ZrY₂LiON₃ [R3m]; r²SCAN+rVV10; ΔE_f: -2.19 eV atom⁻¹
KSiC₁₁NF₆ [Pm]; r²SCAN+rVV10; ΔE_f: -1.29 eV atom⁻¹
Mg3Fe9O16 [P2]; r²SCAN+U; ΔE_f: -2.00 eV atom⁻¹
Be₁₂Sb₄O₂₁ [Imm2]; r2SCAN; ΔE_f: -2.43 eV atom⁻¹
InPd₄Mn₃ [Pmma]; r2SCAN; ΔE_f: -0.51 eV atom⁻¹
ZnInGeN3 [Cc]; r2SCAN; ΔE_f: -0.21 eV atom⁻¹
MoMgBaO₅ [P1̄]; r2SCAN; ΔE_f: -2.72 eV atom⁻¹
Cr₂SmSi₂ [I4/mmm]; r2SCAN; ΔE_f: -0.57 eV atom⁻¹